Q: What does PBE0-D3(BJ)//ωB97X-D3(BJ) give for the gas-phase dissociative ionization e⁻ + SnH2Me2 → SnHMe2⁺ + H + 2 e⁻ (remark: not checked against measurements)?
A: The thermodynamic threshold (T = 0 K) is 9.79 eV.

Q: What does ωB97M-V//ωB97X-D3(BJ) give for electron-impact ion-pair formation from gas-phase MnI(CO) giving Mn(CO)⁺ and I⁻ (remark: not checked against measurements)?
A: The thermodynamic threshold (T = 0 K) is 6.80 eV.

Q: What does PBE0-D3(BJ)//ωB97X-D3(BJ) give for the dissociative (e,2e) reaction of gas-phase TiOF2 leading to neutral TiF2 and the O⁺ ion (remark: not checked against measurements)?
A: The thermodynamic threshold (T = 0 K) is 20.31 eV.

Task: estimate the B2GP-PLYP-D3(BJ)//ωB97X-D3(BJ) result for the dissociative (e,2e) reaction of gas-phase MoF2Cl4 leading to neutral MoFCl4 and the F⁺ ion (remark: not checked against measurements).
Answer: thermodynamic threshold (T = 0 K) 20.44 eV

Q: What does CCSD(T)//ωB97X-D3(BJ) give for the gas-phase dissociative ionization e⁻ + ZrCl2(NH2)2 → ZrCl(NH2)2 + Cl⁺ + 2 e⁻ (remark: not checked against measurements)?
A: The thermodynamic threshold (T = 0 K) is 17.98 eV.

Task: estimate the PBE0-D3(BJ)//ωB97X-D3(BJ) result for the gas-phase dissociative electron attachment e⁻ + Ir(acac)(C2H4) → Ir(C2H4)⁻ + acac (acac: acetylacetonato) (remark: not checked against measurements; a ground state's spin is unsure).
Answer: thermodynamic threshold (T = 0 K) 3.05 eV

Task: estimate the B2GP-PLYP-D3(BJ)//ωB97X-D3(BJ) result for the gas-phase dissociative ionization e⁻ + PMe3 → PMe2⁺ + CH3 + 2 e⁻ (remark: not checked against measurements).
Answer: thermodynamic threshold (T = 0 K) 10.93 eV

Task: estimate the PBE0-D3(BJ)//ωB97X-D3(BJ) result for the gas-phase dissociative ionization e⁻ + InMe(NEt2) → In(NEt2) + CH3⁺ + 2 e⁻ (remark: not checked against measurements).
Answer: thermodynamic threshold (T = 0 K) 10.76 eV

Q: What does B2GP-PLYP-D3(BJ)//ωB97X-D3(BJ) give for the gas-phase ion-pair formation e⁻ + Sn(dmamp)2 → Sn(dmamp)⁺ + dmamp⁻ + e⁻ (dmamp: 1-dimethylamino-2-methyl-2-propoxo) (remark: not checked against measurements)?
A: The thermodynamic threshold (T = 0 K) is 7.40 eV.

Task: estimate the B2GP-PLYP-D3(BJ)//ωB97X-D3(BJ) result for the gas-phase dissociative electron attachment e⁻ + RhOF2 → RhF2 + O⁻ (remark: not checked against measurements).
Answer: thermodynamic threshold (T = 0 K) 2.09 eV

Task: estimate the PBE0-D3(BJ)//ωB97X-D3(BJ) result for the gas-phase dissociative electron attachment e⁻ + CH2=CF → CF + CH2⁻ (parent molecule: 1-fluorovinyl radical) (remark: not checked against measurements).
Answer: thermodynamic threshold (T = 0 K) 4.92 eV

Q: What does B2GP-PLYP-D3(BJ)//ωB97X-D3(BJ) give for electron-impact ion-pair formation from gas-phase IrOBr giving IrBr⁺ and O⁻ (remark: not checked against measurements)?
A: The thermodynamic threshold (T = 0 K) is 12.94 eV.

Q: What does PBE0-D3(BJ)//ωB97X-D3(BJ) give for the dissociative attachment process e + WI6 → I + WI5⁻ in the gas phase (remark: not checked against measurements; the neutral has a lower form)?
A: The thermodynamic threshold (T = 0 K) is -2.79 eV.

Q: What does r²SCAN-D4//ωB97X-D3(BJ) give for dissociative electron attachment to gas-phase C2F5CN forming CN⁻ and C2F5 (parent molecule: pentafluoropropionitrile) (remark: not checked against measurements)?
A: The thermodynamic threshold (T = 0 K) is 0.74 eV.

Task: estimate the r²SCAN-D4//ωB97X-D3(BJ) result for the gas-phase ion-pair formation e⁻ + GeMe3(NSi2H6) → GeMe3⁺ + NSi2H6⁻ + e⁻ (remark: not checked against measurements).
Answer: thermodynamic threshold (T = 0 K) 7.39 eV

Q: What does PBE0-D3(BJ)//ωB97X-D3(BJ) give for the gas-phase dissociative ionization e⁻ + NHBr2 → NBr2⁺ + H + 2 e⁻ (remark: not checked against measurements)?
A: The thermodynamic threshold (T = 0 K) is 12.94 eV.

Task: estimate the CCSD(T)//ωB97X-D3(BJ) result for the gas-phase ion-pair formation e⁻ + MgH(tBu) → Mg(tBu)⁺ + H⁻ + e⁻ (remark: not checked against measurements).
Answer: thermodynamic threshold (T = 0 K) 8.32 eV

Q: What does PBE0-D3(BJ)//ωB97X-D3(BJ) give for the dissociative (e,2e) reaction of gas-phase VOBr3 leading to neutral VOBr2 and the Br⁺ ion (remark: not checked against measurements)?
A: The thermodynamic threshold (T = 0 K) is 14.36 eV.

Q: What does B2GP-PLYP-D3(BJ)//ωB97X-D3(BJ) give for the electron-induced ion-pair dissociation of gaseous IrF(CO) into CO⁺ and IrF⁻ (remark: not checked against measurements)?
A: The thermodynamic threshold (T = 0 K) is 15.23 eV.

Task: estimate the ωB97M-V//ωB97X-D3(BJ) result for the gas-phase dissociative ionization e⁻ + ZrOI2 → ZrI2⁺ + O + 2 e⁻ (remark: not checked against measurements).
Answer: thermodynamic threshold (T = 0 K) 14.64 eV

Task: estimate the CCSD(T)//ωB97X-D3(BJ) result for dissociative electron capture by gaseous C2F5I to give C2F5 + I⁻ (parent molecule: pentafluoroiodoethane) (remark: not checked against measurements).
Answer: thermodynamic threshold (T = 0 K) -0.73 eV

Task: estimate the r²SCAN-D4//ωB97X-D3(BJ) result for the gas-phase dissociative ionization e⁻ + SnMe3(NH2) → SnMe2(NH2)⁺ + CH3 + 2 e⁻ (remark: not checked against measurements).
Answer: thermodynamic threshold (T = 0 K) 8.83 eV

Q: What does r²SCAN-D4//ωB97X-D3(BJ) give for the gas-phase ion-pair formation e⁻ + EtSH → CH2SH⁺ + CH3⁻ + e⁻ (parent molecule: ethanethiol) (remark: not checked against measurements)?
A: The thermodynamic threshold (T = 0 K) is 11.03 eV.

Q: What does r²SCAN-D4//ωB97X-D3(BJ) give for the dissociative (e,2e) reaction of gas-phase C2F6 leading to neutral C2F5 and the F⁺ ion (parent molecule: hexafluoroethane)?
A: The thermodynamic threshold (T = 0 K) is 22.73 eV.

Task: estimate the B2GP-PLYP-D3(BJ)//ωB97X-D3(BJ) result for the dissociative (e,2e) reaction of gas-phase SiCl2(NH2) leading to neutral SiCl(NH2) and the Cl⁺ ion (remark: not checked against measurements).
Answer: thermodynamic threshold (T = 0 K) 15.58 eV

Task: estimate the r²SCAN-D4//ωB97X-D3(BJ) result for the gas-phase dissociative electron attachment e⁻ + InBr3(thf) → InBr3⁻ + THF (thf: tetrahydrofuran) (remark: not checked against measurements).
Answer: thermodynamic threshold (T = 0 K) -1.45 eV

Q: What does PBE0-D3(BJ)//ωB97X-D3(BJ) give for dissociative electron attachment to gas-phase RhCl(PF3)2 forming PF3⁻ and RhCl(PF3) (remark: not checked against measurements; a ground state's spin is unsure)?
A: The thermodynamic threshold (T = 0 K) is 2.19 eV.

Task: estimate the B2GP-PLYP-D3(BJ)//ωB97X-D3(BJ) result for the gas-phase dissociative electron attachment e⁻ + ICl3 → ICl2⁻ + Cl (remark: not checked against measurements).
Answer: thermodynamic threshold (T = 0 K) -2.93 eV

Q: What does B2GP-PLYP-D3(BJ)//ωB97X-D3(BJ) give for the gas-phase ion-pair formation e⁻ + TaOBr → TaBr⁺ + O⁻ + e⁻ (remark: not checked against measurements; a ground state's spin is unsure)?
A: The thermodynamic threshold (T = 0 K) is 14.10 eV.

Q: What does ωB97M-V//ωB97X-D3(BJ) give for the gas-phase ion-pair formation e⁻ + GaH(OiPr) → Ga(OiPr)⁺ + H⁻ + e⁻ (remark: not checked against measurements)?
A: The thermodynamic threshold (T = 0 K) is 9.07 eV.

Q: What does B2GP-PLYP-D3(BJ)//ωB97X-D3(BJ) give for CBr2I⁺ formation from gas-phase CFBr2I (e⁻ + CFBr2I → CBr2I⁺ + F + 2e⁻) (remark: this method's mean absolute error is over its lab check's limit)?
A: The thermodynamic threshold (T = 0 K) is 11.85 eV.

Task: estimate the B2GP-PLYP-D3(BJ)//ωB97X-D3(BJ) result for the reaction B(OH)3(g) + e⁻ → B(OH)2(g) + OH⁺(g) + 2e⁻ (remark: not checked against measurements).
Answer: thermodynamic threshold (T = 0 K) 19.16 eV